Calculated properties

Task: estimate the HSE06 result for RhAgF$_{4}$ in P2$_{1}$/c.
Answer: clamped-ion dielectric permittivity ε(∞) 3.35, refraction index 1.83, optical birefringence 0.081, reflectance R (hν < E$_{g}$) 0.086 and electronic polarisability 8.25 Å³ per formula unit